Calculated properties

crystal & symmetry & system & method & ΔE_f [eV] \\
\hline
Rh4Ni & I4/m & neutral vacancy on the Rh sublattice (VRh), Rh-rich limit, 30-atom supercell & PET-OMat-S (machine-learned potential) & 1.78 \\